Computed values

compound & space group & system & functional & remark & result \\
\hline
hexagonal GaN & P6$_3$mc & wurtzite structure, under a constant hydrostatic tension of 2 GPa, in tension along [2-1-10], other stresses relaxed, stress and strain counted from the hydrostatic state & RPBE & - & true stress at 15% tensile strain 26.5 GPa; true stress at 17.5% tensile strain 28.5 GPa; true stress at 20% tensile strain 29.9 GPa; true stress at 22.5% tensile strain 30.7 GPa; true stress at 25% tensile strain 31.1 GPa; true stress at 27.5% tensile strain 31.1 GPa \\
cubic W & Im$\bar{3}$m & under a constant hydrostatic pressure of 8 GPa, in tension along [111], other stresses relaxed, stress and strain counted from the hydrostatic state & r²SCAN & - & true stress at 15% tensile strain 37.1 GPa; true stress at 17.5% tensile strain 40.7 GPa; true stress at 20% tensile strain 43.8 GPa; true stress at 22.5% tensile strain 46.0 GPa; true stress at 25% tensile strain 47.3 GPa; true stress at 27.5% tensile strain 46.3 GPa \\
cubic Rh & Fm$\bar{3}$m & in uniaxial strain normal to (111), lateral lattice held & r²SCAN & run without spin, though a magnetic state lies lower at the highest stress; past the first instability in r2SCAN & true stress at 12% tensile strain 37.0 GPa; true stress at 15% tensile strain 39.8 GPa; true stress at 18% tensile strain 41.1 GPa; true stress at 21% tensile strain 41.3 GPa; true stress at 24% tensile strain 40.8 GPa; true stress at 27% tensile strain 39.6 GPa \\
Ge & Fd-3m & under a constant hydrostatic pressure of 4 GPa, in tension along [100], other stresses relaxed, stress and strain counted from the hydrostatic state & RPBE & - & true stress at 1% tensile strain 0.90 GPa; true stress at 2.5% tensile strain 2.30 GPa; true stress at 5% tensile strain 4.61 GPa; true stress at 7.5% tensile strain 6.89 GPa; true stress at 10% tensile strain 9.10 GPa; true stress at 12.5% tensile strain 11.0 GPa \\
cubic C & Fd$\bar{3}$m & in tension along [110], other stresses relaxed & r²SCAN & past the first instability in r2SCAN & true stress at 20% tensile strain 118.1 GPa; true stress at 22.5% tensile strain 120.5 GPa; true stress at 25% tensile strain 120.6 GPa; true stress at 27.5% tensile strain 119.0 GPa; true stress at 30% tensile strain 115.2 GPa \\
AlN & P6$_3$mc & ordered alloy with C on 1 of 8 Al sites, wurtzite structure, neutral Al7CN8 cell of symmetry P3m1, in tension along [0001], other stresses relaxed & r²SCAN & run without spin, though a magnetic state lies lower at the highest stress; past the peak, where the crystal may have given way & true stress at 8.8% tensile strain 7.07 GPa \\
Si & Fd$\bar{3}$m & ordered alloy with As on 1 of 8 Si sites, neutral Si7As cell of symmetry P-43m, in tension along [111], other stresses relaxed & PBEsol & - & true stress at 15% tensile strain 13.8 GPa; true stress at 17.5% tensile strain 14.5 GPa; true stress at 20% tensile strain 15.0 GPa; true stress at 22.5% tensile strain 15.0 GPa; true stress at 25% tensile strain 14.7 GPa \\
MgO & Fm-3m & in tension along [111], other stresses relaxed & r²SCAN & past the first instability in r2SCAN & true stress at 17.5% tensile strain 54.1 GPa; true stress at 20% tensile strain 59.4 GPa; true stress at 22.5% tensile strain 64.0 GPa; true stress at 25% tensile strain 68.0 GPa; true stress at 27.5% tensile strain 71.3 GPa; true stress at 30% tensile strain 74.0 GPa \\
cubic TiN & Fm$\bar{3}$m & in uniaxial strain normal to (111), lateral lattice held & PBEsol & past the first instability in r2SCAN & true stress at 51% tensile strain 98.6 GPa \\
hexagonal TaN & P$\bar{6}$m2 & WC-type structure, in uniaxial strain normal to (10-10), lateral lattice held & RPBE & - & true stress at 18% tensile strain 56.7 GPa; true stress at 21% tensile strain 55.3 GPa \\
cubic AuAl$_2$ & Fm$\bar{3}$m & fluorite-type structure, in tension along [111], other stresses relaxed & PBEsol & - & true stress at 15% tensile strain 14.3 GPa; true stress at 17.5% tensile strain 15.1 GPa; true stress at 20% tensile strain 15.6 GPa; true stress at 22.5% tensile strain 15.6 GPa; true stress at 25% tensile strain 15.4 GPa; true stress at 27.5% tensile strain 14.2 GPa \\
cubic Ir & Fm$\bar{3}$m & in tension along [211], other stresses relaxed & PBEsol & - & true stress at 1% tensile strain 6.04 GPa; true stress at 2.5% tensile strain 14.2 GPa; true stress at 5% tensile strain 25.5 GPa \\
cubic CoSi$_2$ & Fm$\bar{3}$m & fluorite-type structure, under a constant hydrostatic pressure of 4 GPa, in tension along [100], other stresses relaxed, stress and strain counted from the hydrostatic state & r²SCAN & run without spin, though a magnetic state lies lower at the highest stress; past the first instability in r2SCAN & true stress at 30% tensile strain 32.7 GPa; true stress at 32.5% tensile strain 35.3 GPa; true stress at 35% tensile strain 37.5 GPa; true stress at 37.5% tensile strain 39.6 GPa; true stress at 40% tensile strain 41.3 GPa; true stress at 42.5% tensile strain 42.7 GPa \\
cubic Al & Fm$\bar{3}$m & in tension along [211], other stresses relaxed & RPBE & past the first instability in r2SCAN & true stress at 15% tensile strain 6.42 GPa; true stress at 17.5% tensile strain 6.53 GPa; true stress at 20% tensile strain 6.46 GPa; true stress at 22.5% tensile strain 6.22 GPa \\
tetragonal MoSi$_2$ & I4/mmm & C11b structure, in tension along [110], other stresses relaxed & PBEsol & past the first instability in r2SCAN & true stress at 12.5% tensile strain 35.2 GPa; true stress at 15% tensile strain 38.1 GPa; true stress at 17.5% tensile strain 40.1 GPa; true stress at 20% tensile strain 41.2 GPa; true stress at 22.5% tensile strain 41.5 GPa; true stress at 25% tensile strain 41.2 GPa \\
rhombohedral LiTaO$_3$ & R3c & LiNbO3-type structure, in tension along [10-1-1], other stresses relaxed & PBEsol & - & true stress at 10% tensile strain 9.97 GPa; true stress at 12.5% tensile strain 8.81 GPa \\